First-principles data

Calculations on the neutral Cu_{i} defect in tetragonal titanium copper antimonide TiCuSb [I4/mmm, No. 139] (30-atom cell, μi = μi(pure element)) with r2SCAN yield a formation energy of 1.38 eV.